{"compound": "monoclinic zirconium(IV) oxide", "space_group": "P2_1/c", "system": "lanthanum-lanthanum pair (La_Zr–La_Zr), charge -1, spin 1/2, about C1 symmetry, nucleus: La with 7 O at 2.21 to 2.54 Å, part of the defect, 2.54 Å from the atom with the most spin", "method": "HSE06", "remark": "this charge is never the stable one; the isotropic part lacks core polarization", "A_iso(¹³⁹La) [MHz]": 20.9, "axial component T of the ¹³⁹La A-tensor (A∥ = a_iso + 2T) [MHz]": 13.9}
{"compound": "gallium zinc oxide (amorphous, 1 Ga per 1 Zn)", "system": "H atom (of a hydroxyl; nearest O at 0.977 and 1.74 Å; its O has Zn at 1.92 Å (which has 3 O), Zn at 1.96 Å (4 O), Zn at 2.38 Å (6 O)) at interstitial H (charge -1; as a hydroxyl; nearest metals Zn at 2.4 Å, Zn at 2.5 Å, Ga at 2.6 Å, Ga at 2.7 Å and Zn at 2.7 Å)", "method": "HSE06 on r2SCAN geometries", "remark": "such values missed their lab check, which had only other elements; a learned potential made the glass; metals trap two of the electrons; includes a lasting rearrangement of the glass", "²H quadrupole coupling constant C_Q [MHz]": 0.249, "quadrupole asymmetry parameter η": 0.04}
{"compound": "reaction Sc(cyclo[CCHCHCHCH])(Me-amd)(Cp)* → Sc(Me-amd)(Cp)* + cyclo[CCHCHCHCH]* on Sc/Si-terminated ScSi(010) (axes c < a < b)", "system": "Me-amd: N,N'-dimethylacetamidinate", "method": "RPBE//rev-vdW-DF2", "remark": "an adsorbate's ring lies on the surface, and has nearly left its metal; the saddle is mainly another motion than the bond's breaking", "barrier height from the adsorbed reactant to the transition state [eV]": 0.16}
{"compound": "gaseous Hf(GeH3)(NMe2)3", "system": "name: tris(dimethylamido)(germyl)hafnium", "method": "G0W0@ωB97X-D3(BJ)//ωB97X-D3(BJ)", "remark": "not checked against measurements", "ionization energy of occupied level 7, counted from the highest, degenerate levels grouped [eV]": 14.0, "ionization energy of occupied level 8, counted from the highest, degenerate levels grouped [eV]": 15.2, "ionization energy of occupied level 9, counted from the highest, degenerate levels grouped [eV]": 15.5, "ionization energy of occupied level 10, counted from the highest, degenerate levels grouped [eV]": 15.6, "ionization energy of occupied level 11, counted from the highest, degenerate levels grouped [eV]": 16.2, "ionization energy of occupied level 12, counted from the highest, degenerate levels grouped [eV]": 16.8}
{"compound": "monoclinic hafnium(IV) oxide", "space_group": "P2_1/c", "system": "sulfur-titanium pair (S_O–Ti_Hf), charge -1, spin 1/2, on the O site with 3 Hf at a mean 2.08 Å, about C1 symmetry, nucleus: Hf with 6 O at 2.04 to 2.29 Å and 1 S at 2.49 Å, 3.95 Å from the atom with the most spin", "method": "r2SCAN on HSE06 geometries", "atomic spin population (Voronoi partitioning) [electrons]": 0.011}
{"compound": "H3O⁺-promoted acid hydrolysis of the Si-Cl bond of the halogen-etched Si model cluster Si(SiH3)3-Cl in water", "system": "2 additional explicit H₂O, etchant at 1 mol L⁻¹, associative reaction path", "method": "PBE0-D3(BJ)/SMD//B3LYP-D4", "remark": "this method missed its lab check; no saddle was found, so a constrained structure stands in for it; probably too high, as the hydronium must stay beside the bond", "activation free energy from the separated reactants to the first transition state (Si–O bond formation) at 25 °C [kJ/mol]": 80.3, "Gibbs free energy of TS2 (Si–Cl bond cleavage with H transfer) relative to the separated reactants at 25 °C [kJ/mol]": 84.2}
{"compound": "Mo(CO)6 on Si-terminated tetragonal MoSi2(112) with 6.1 preadsorbed Cl atoms per nm²", "system": "slab cell with a surface area of 1.65 nm²", "method": "RPBE//rev-vdW-DF2", "remark": "the same calculation in rev-vdW-DF2 missed its lab check on clean surfaces; the surface itself rearranges; an adsorbed state may be short-lived; the search may have missed a lower arrangement of the layer; may include a further rebuilding of the surface; it binds differently on the clean surface", "E_ads − E_ads(clean surface), positive if weaker [eV]": -0.69}
{"compound": "Ni(CO)(ads) on NiAl(100) with Al termination", "method": "RPBE//rev-vdW-DF2", "remark": "the same calculation in rev-vdW-DF2 missed its lab check", "formation energy ΔE_f with respect to solid nickel and gaseous CH4, H2O and H2 [eV]": 0.65}
{"compound": "gallium zinc oxide (amorphous, 1 Ga per 5 Zn)", "system": "O atom (bonded to 4 Zn; 3.23 Å from the defect) at an O vacancy (charge 0; the missing O was bonded to 4 Zn; nearest metals Zn at 1.5 Å, Zn at 1.7 Å, Zn at 2.4 Å, Zn at 2.9 Å and Zn at 3.0 Å)", "method": "r2SCAN", "remark": "such values missed their lab check; a learned potential made the glass; includes a lasting rearrangement of the glass", "C_Q (e²qQ/h) of ¹⁷O [MHz]": -1.89, "quadrupole asymmetry parameter η": 0.55}
{"compound": "scandium trialuminide (Al3Sc)", "space_group": "Pm-3m", "system": "L1_2, strain applied along the (110) plane normal, no lateral relaxation", "method": "PBEsol", "tensile Cauchy stress σ at a strain of 1.2% [GPa]": 2.24, "tensile Cauchy stress σ at a strain of 3% [GPa]": 5.12, "tensile Cauchy stress σ at a strain of 6% [GPa]": 8.56, "tensile Cauchy stress σ at a strain of 9% [GPa]": 10.5, "tensile Cauchy stress σ at a strain of 12% [GPa]": 11.5, "tensile Cauchy stress σ at a strain of 15% [GPa]": 12.5}
{"compound": "ZrO2:Mg (Pca2₁, 6.25% cation-site substitution, 3.12% of O sites vacant for charge balance)", "system": "uniform switching with polar-spacer interchange, (001) film, ε_biax = 0%, one quasirandom Zr30Mg2O62 cell", "method": "r2SCAN+rVV10", "remark": "the polar phase is strongly distorted", "volume per cation site at the transition state [Å3]": 33.79, "theoretical band gap (at the transition state) [eV]": 4.1}
{"compound": "ordered Ga0.5Al0.5Sb", "space_group": "P-4m2", "system": "germanium-for-gallium substitution (Ge_Ga), ordered alloy", "method": "r2SCAN+rVV10 with HSE06 band edges", "remark": "not converged with the cell's size; spin-orbit coupling matters here, and is left out; this method missed its lab check", "(0/+1) CTL above the VBM [eV]": 1.02, "donor ionization energy (0/+1) [eV]": 0.07}